P42/nmc-phase Hf0.5Zr0.5O2 with 6.25% Y and 3.12% Ge cation substitution, compensated by vacancies on 1.56% of the O sites, stress-free, one quasi-random Zr15Hf14Y2GeO63 cell
functional: GGA-PBEsol
remark: the same calculation in r2SCAN+rVV10 missed its lab check
energy relative to the polar o-phase (Pca2_1): -8.6 meV per formula unit

gaseous CrCp2
functional: ωB97M-V//PBE0-D3(BJ)
remark: a ground state's spin is unsure
ground-state spin multiplicity: 3

CNH* → CN* + H* on Mo(321)
functional: harmonic transition-state theory on optB88-vdW//rev-vdW-DF2
remark: the same calculation in rev-vdW-DF2 missed its lab check on barriers
decadic logarithm of the forward rate coefficient in s⁻¹ at 200 °C: 3.2
decadic logarithm of the forward rate coefficient in s⁻¹ at 300 °C: 5.0
decadic logarithm of the forward rate coefficient in s⁻¹ at 400 °C: 6.2
common logarithm of the rate constant of the back reaction in s⁻¹ per site, at 300 °C and unit coverages: -3.3

amorphous In-Ga-Zn oxide (In:Ga:Zn = 5:1:6), O atom (neighbours Zn at 2.01 Å (which has 4 O), Zn at 2.04 Å (4 O), Zn at 2.06 Å (4 O), In at 2.08 Å (4 O); 2.42 Å from the defect) at an O vacancy holding one H (charge +1; as H on metal; the missing O was bonded to 2 In and 2 Zn; nearest metals Zn at 2.0 Å, In at 2.3 Å, Zn at 2.4 Å, In at 2.5 Å and Zn at 2.9 Å)
functional: LAK on r2SCAN geometries
remark: such values missed their lab check; a learned potential made the glass; the sign means little, as η is near 1
¹⁷O quadrupole coupling C_Q (eQV_zz/h): -2.59 MHz
asymmetry parameter η of the electric field gradient tensor: 0.94

a-InGaZnO (In:Ga:Zn = 1:4:1), Ga atom (bonded to 4 O; 3.44 Å from the defect) at an O vacancy holding one H (charge -1; as H on metal; the missing O was bonded to 1 In and 2 Ga; nearest metals Ga at 1.5 Å, In at 1.6 Å, Ga at 2.3 Å, Ga at 3.3 Å and Zn at 3.6 Å)
functional: r²SCAN
remark: such values missed their lab check; a learned potential made the glass; metals trap two of the electrons, and in HSE06 such forms are almost never as stable as charge +1; the sign means little, as η is near 1
⁷¹Ga quadrupolar coupling constant C_Q: 4.4 MHz
asymmetry parameter η of the electric field gradient tensor: 0.95

C2H4O2(aq), singlet, protonated at carboxyl O; ligand, in any protonation state: acetate
functional: B3LYP-D4/C-PCM with no outer waters
O–H bond length for the most positively charged H: 0.976 Å
ZPE: 159.4 kJ/mol

Pt(MeCp)(CH3)3 adsorbed on Si-terminated PtSi(011) (axes b < a < c) precovered with 3.8 N(CH3)2 per nm², 1.58 nm² cell
functional: r2SCAN+rVV10//rev-vdW-DF2
remark: the same calculation in rev-vdW-DF2 missed its lab check on clean surfaces
E_ads (negative if bound): -0.60 eV

AlN (aluminum nitride), substitutional P impurity at the N site, neutral, 1e20 defects/cm³, 300 K, relaxation-time approximation
functional: HSE06 (partly with r2SCAN force constants) + T-matrix and Boltzmann transport
remark: the same calculation in r2SCAN missed its lab check
phonon frequency at 50% cumulative lattice thermal conductivity: 3.4 THz
mean free path below which phonons carry 50% of the heat: 510 nm